| crystal | space group | system | method | remark | result |
|---|---|---|---|---|---|
| Si(100)-(2×1) with one OH and one H coadsorbed on each dimer in a non-alternating arrangement along the row | - | surface O atom (bonded to H and Si, and to Ga of the adsorbate; 0.1 Å below the adsorbate-free surface's top heavy atom) beside the adsorbed product of the step O-H* + GaMe3 → O-GaMe2* + CH4, 0.85 nm⁻² coverage | r2SCAN+rVV10 | the surface is metastable, as it has a lower form; the product may have lower forms | internuclear distance of the oxygen-hydrogen bond 0.96 Å; internuclear distance of the oxygen-silicon bond 1.71 Å; O–Ga bond length to the adsorbate 2.25 Å |
| O(2×2)/Ru(0001) surface with hcp-site O at 1/4 ML coverage | - | O atom (bonded to H and P; donating an H bond to O; one of 2 alike) of intact adsorbed BuPO3H2, 0.57 nm⁻² coverage | r2SCAN+rVV10 | - | internuclear distance of the oxygen-hydrogen bond 0.99 Å; internuclear distance of the oxygen-phosphorus bond 1.56 Å; d(H···O) of the donated H-bond 1.66 Å; z coordinate relative to the highest non-hydrogen atom of the slab without adsorbate 2.3 Å |
| hydroxylated monoclinic HfO2 (-111) facet with 2.3 terminal OH and 2.3 μ-OH groups per nm² | - | surface O atom (bonded to H and Hf, and to W of the adsorbate; accepting an H bond from O, donating an H bond to O; 0.2 Å above the adsorbate-free surface's top heavy atom) beside reacted W(NtBu)2(NMe2)2 (turned into C12H31N4OW (with OH from the slab, on Hf and O)), 0.57 nm⁻² coverage | r2SCAN+rVV10 | other products may be lower | internuclear distance of the oxygen-hydrogen bond 0.97 Å; internuclear distance of the oxygen-hafnium bond 2.77 Å; O–W bond length to the adsorbate 2.09 Å; H···A contact length of the accepted hydrogen bond (D = O) 1.57 Å; d(H···O) of the donated H-bond 1.90 Å |
| 2H-WSe2 | P63/mmc | O on Se's site next to interstitial H, 2H polytype, at the measured lattice, charge +1, C3v symmetry | DFT-PBEsol | - | O–H bond length at the defect 0.985 Å |
| GaAs(110), with one OH on each top Ga and one H on each top As | - | surface O atom (bonded to H and Ga, and to Al of the adsorbate; level with the adsorbate-free surface's top heavy atom) beside the adsorbed product of the step O-H* + AlMe3 → O-AlMe2* + CH4, coverage 0.74 per nm² | r2SCAN+rVV10 | the surface is metastable, as it has a lower form; the product may have lower forms | internuclear distance of the oxygen-hydrogen bond 0.96 Å; internuclear distance of the oxygen-gallium bond 1.89 Å; O–Al bond length to the adsorbate 1.94 Å |